gas-phase electron-impact dissociative ionization e + Ru(CO)2(NH3) → Ru(CO)(NH3)⁺ + CO + 2e
functional: PBE0-D3(BJ)//ωB97X-D3(BJ)
remark: not checked against measurements; a ground state's spin is unsure
0 K thermochemical threshold energy: 8.65 eV

reaction ZrCl* → Zr* + Cl* on Si-terminated ZrSi2(021) (axes c < a < b)
functional: rev-vdW-DF2
remark: this method missed its lab check
activation energy (E_a) relative to the adsorbed reactant state: 1.32 eV

fluorinated monoclinic HfO2(-111) surface with 18.3 F atoms per nm², one impact of a neutral 15 eV Ar atom, incident along the normal, aimed at a point 0.1 Å from the highest atom, which is F, on a line that passes 0.08 Å from F 1.8 Å above the top and 0.69 Å from Hf at the top, slab at 0 K, depths below the host's highest atom, negative above it
functional: r²SCAN molecular dynamics
remark: one trajectory, not a mean
projectile depth position (t = 108.1 fs): -3.86 Å

amorphous Al2O3 with 7.2 OH per nm², carrying the product of O-H* + Ru(tmm)(CO)3 → O-Ru(CO)3(tmm·H)*, reaction Ru(CO)3(tmm·H)* + H2 → Ru(CO)2(tmm·H)(H2)* + CO, 1.11 nm² cell
functional: rev-vdW-DF2//r²SCAN+rVV10
remark: not checked against measurements; one patch of a glass that a learned potential made; the precursor's own reaction is doubtful; the slab has a lower form
adsorbed-product state energy with respect to the isolated reactants: 0.98 eV
ΔE_rxn (separated reactants → separated products): 1.15 eV
byproduct desorption energy, E_des: 0.17 eV

the reactant complex of the gas-phase protolysis Ni(acac)2 + HCl → Ni(acac)Cl + Hacac, triplet; Hacac: acetylacetone (enol), acac: acetylacetonate
functional: r²SCAN-D4//ωB97X-D3(BJ)
remark: not checked against measurements; a ground state's spin is unsure
ΔH(298 K) relative to separated reactants: -36.3 kJ/mol

tetragonal (P42/nmc) ZrO2:Sr with Sr at a cation-site fraction of 3.12% and compensating V_O at an O-site fraction of 1.56%, +2% biaxial strain relative to the polar phase's (111) plane, lowest-energy orientation for this phase, one Zr31SrO63 SQS cell
functional: PBEsol
remark: not checked against measurements; the tetragonal cell is distorted, and is tetragonal only on average
smallest pseudocubic lattice constant: 5.125 Å
intermediate pseudocubic lattice constant: 5.127 Å
max(a_pc, b_pc, c_pc): 5.205 Å

surface decomposition of CH2CN* to CHCN* + H* on the Al termination of RuAl(100)
functional: r²SCAN+rVV10//rev-vdW-DF2
remark: the same calculation in rev-vdW-DF2 missed its lab check
activation energy (E_a) relative to the adsorbed reactant state: 1.51 eV

α-cristobalite SiO2(101) with 4.9 single silanols per nm², N atom (in C9H27N3Sn; bonded to H, 2 C and Sn; donating an H bond to O) of reacted Sn(iPr)(NMe2)3 (turned into C9H27N3Sn (with H2 from the slab, on O)), coverage 0.61 per nm²
functional: HSE06 ΔSCF on r²SCAN+rVV10 geometries
remark: its lab check passed, but had no case like this; other products may be lower
N 1s binding energy (referenced to the vacuum level of the adsorbate-free surface, calibrated to one measured line): 405.82 eV

A-lanthanum sesquioxide, vanadium at the La position, most stable geometry for each charge state
functional: DD-r²SCAN
remark: not checked against measurements
defect relaxation volume in charge state +1 at E_F = E_VBM: -1.4 Å³
trace of the relaxation volume tensor for q = +1, E_F at the CBM: -0.9 Å³

CH2F2 adsorbed on H-terminated Si(111), with one H on each top Si atom, adsorbed as the whole molecule, 0.87 per square nanometre
functional: r²SCAN+rVV10
q_ads (Bader, net): -0.02 e
adsorption-induced vacuum level shift: 0.03 eV

the reaction WO((CH3)3CN)* → WO* + (CH3)3CN* on W(110)
functional: rev-vdW-DF2
remark: this method missed its lab check; an earlier saddle may be higher
activation energy (E_a) relative to the adsorbed reactant state: 0.90 eV

perovskite-type LaScO3, (111) film at 0% biaxial strain, space group Pnma, pseudocubic axes a ≤ b ≤ c
functional: PBEsol
remark: the same calculation in r2SCAN+rVV10 missed its lab check; functionals give different space groups; r2SCAN+rVV10 missed a lab check of how strain shifts anatase's soft mode
soft-mode frequency (E ∥ a): 131 cm⁻¹
polar soft-mode frequency ω_SM along b: 153 cm⁻¹
polar soft-mode frequency ω_SM along c: 153 cm⁻¹
Δε_soft/ε_ion along a: 0.61
fractional soft-mode contribution to ε_ion along b: 0.29
proportion of the ionic dielectric response along c arising from the soft phonon: 0.29

InP (indium monophosphide), Fe at the In position (Fe_{In}), 1×10^20 uncharged defects per cm³, each with 5 unpaired electrons
functional: r²SCAN + T-matrix and Boltzmann transport
remark: this method missed its lab check; leaves out scattering by the defect's spin or reorientation
drop in κ_lat at T = 300 K: 44 %
added lattice thermal resistivity Δ(1/κ_L) at 300 K: 12 m K/kW

ZrN (space group Fm-3m), interstitial C, most stable site, C takes a site of N and pushes that atom out, C next to 1 N, host N displaced off the lattice sites, C taken from CH4 with release of H2
functional: r²SCAN+rVV10 on rescaled r²SCAN geometries
remark: not checked against measurements
dissolution energy neglecting zero-point vibrations: 5.27 eV
ZPE-corrected solution energy (ZPE from r2SCAN): 4.71 eV

amorphous multicomponent oxide with In, Ga and Zn cations in a mole ratio of 1:1:4, Zn atom (neighbours O at 1.90, 1.97, 2.05 and 2.06 Å; H at 1.78 Å; nearest metal Zn at 2.96 Å; 1.78 Å from the defect) at interstitial H (charge 0; as H on metal; nearest metals Zn at 1.8 Å, Zn at 1.8 Å, Ga at 3.1 Å, In at 3.1 Å and Zn at 3.2 Å)
functional: HSE06 on r²SCAN geometries
remark: a learned potential made the glass; the structure isn't a minimum in HSE06; the isotropic part lacks core polarization; this form is never the stable one in HSE06
isotropic part of the ⁶⁷Zn hyperfine interaction: -62.0 MHz
⁶⁷Zn hyperfine principal value (smallest in magnitude): -47.4 MHz
⁶⁷Zn hyperfine tensor eigenvalue of second-largest magnitude: -61.1 MHz
largest-magnitude principal value of the ⁶⁷Zn hyperfine tensor: -77.4 MHz

amorphous In-Zn oxide (In:Zn = 1:1), O atom (bonded to 2 In and 2 Zn at 1.97 to 2.40 Å), defect-free, quenched sample 2
functional: LAK on r²SCAN geometries
remark: such values missed their lab check; a learned potential made the glass
electric quadrupole coupling constant C_Q of the O-17 nucleus: 3.53 MHz

gas-phase reaction MgCp2(SMe2) → MgCp2 + Me2S
functional: ωB97M-V//PBE0-D3(BJ)
remark: not checked against measurements
bond dissociation enthalpy, ΔH_298: 16.1 kJ/mol
reaction Gibbs free energy at 298 K and 1 bar: -27 kJ/mol
reaction Gibbs free energy at 500 K and 1 bar: -59 kJ/mol
reaction Gibbs free energy at 700 K and 1 bar: -89 kJ/mol

anatase cell of 8 TiO2 units with 1 of its titanium atoms replaced by silicon, film orientation: (001), biaxial strain: +2%, space group: P-42m, axes: ideal anatase cell with a ≤ b
functional: LDA
remark: the same calculation in PBEsol on the r2SCAN+rVV10 structure missed its lab check
high-frequency dielectric constant along a: 6.46
ε^∞_bb: 6.46
clamped-ion dielectric constant in the c direction: 6.14

oxygen vacancy with incorporated hydrogen near the interface between amorphous SiO2 and the amorphous InGaZnO4 beneath it, at a depth of 0.7 Å in amorphous InGaZnO4 from interface 2
functional: HSE06
remark: one site in one model; not checked against measurements
detachment energy of hydrogen as a free atom, with the charge state staying at +1: 3.06 eV

antipolar orthorhombic (Pbca) Hf0.5Zr0.5O2 with Mg on 9.38% of the cation sites and compensating vacancies on 4.69% of the O sites, stress-free, one quasi-random Zr15Hf14Mg3O61 cell
functional: r²SCAN+rVV10
remark: not checked against measurements
smallest pseudocubic lattice constant: 5.026 Å
intermediate pseudocubic lattice constant: 5.080 Å
max(a_pc, b_pc, c_pc): 5.181 Å

wurtzite AlN with Sb on 16.7% of the cation sites, stress-free, one quasi-random Al40Sb8N48 cell, single domain
functional: LDA
remark: the same calculation in r2SCAN+rVV10 missed its lab check; the gap is narrow, which makes responses unsure
33 component of the piezoelectric strain tensor d: 4.2 pm/V
31 component of the piezoelectric strain tensor d: -1.6 pm/V
15 component of the piezoelectric strain tensor d: -2.6 pm/V
piezoelectric strain coefficient d33,f of a laterally clamped film, along c: 3.20 pm/V

the gas-phase dissociative ionization e⁻ + GaHF → GaF⁺ + H + 2 e⁻
functional: CCSD(T)//ωB97X-D3(BJ)
remark: not checked against measurements
0 K thermochemical threshold energy: 11.43 eV

the reaction CH3C(C)C(CH)CH3* → CH3C(C)CCH3* + CH* on Ru(0001)
functional: r²SCAN+rVV10//rev-vdW-DF2
remark: the same calculation in rev-vdW-DF2 missed its lab check
activation energy (E_a) relative to the adsorbed reactant state: 0.83 eV

polar orthorhombic (Pca21) ZrO2 with Ge on 9.38% of the cation sites, stress-free, one quasi-random Zr29Ge3O64 cell, single domain, axis 1 the long one and 3 along the polarization as counted from fluorite
functional: r²SCAN+rVV10
remark: not checked against measurements; the polar phase is strongly distorted; uncertain, as one strain is very soft
33 component of the piezoelectric strain tensor d: -4.2 pm/V
31 component of the piezoelectric strain tensor d: -3.8 pm/V
32 component of the piezoelectric strain tensor d: -4.3 pm/V
15 component of the piezoelectric strain tensor d: -11.7 pm/V
24 component of the piezoelectric strain tensor d: 25.1 pm/V